At the HSE06 level, LuZnGa2 (space group P4/mmm) shows a computed energy band gap of 0.0 eV.
At the DD-r2SCANH level, In2Ga2SSe3 (space group Pm, #6) (-3% biaxial strain in the (001) plane, other dimensions held) shows a computed energy band gap of 2.3 eV.
At the N12 level, TiAu (space group P4/mmm, #123) shows a computed energy band gap of 0.0 eV.
According to HISS, silver tetraiodocadmate (space group I-42m, #121) (+2.4% biaxial strain in the (100) plane) has a computed energy band gap of 3.3 eV.
At the RS-DDH level, KNa2SbO4 (space group I-42m, #121) shows a computed energy band gap of 6.2 eV.
At the HSE06 level, K2SrCd2S4 (space group C2/m, #12) shows a computed energy band gap of 2.7 eV.
According to HSE06, BaLuO6Br (space group P312, #149) has a computed energy band gap of 2.9 eV.
Experiment gives unstrained MoTe2 (2H, P63/mmc) a band gap of 1.0 eV. According to RS-DDH, 2H-molybdenum(IV) telluride (-1% uniaxial strain along [11-20]) has a computed energy band gap of 1.1 eV.